Computed values

1. Hg4Se3S (space group P-43m): HSE06 hybrid DFT (remark: doubtful: it includes the strain energy of another functional's geometry) energy of mixing from HgSe and HgS in the F-43m structure 5.648 meV/atom
2. Hg2SeS (space group No. 115): Stillinger-Weber (force field) energy of mixing from HgSe and HgS in the F-43m structure 3.658 meV/atom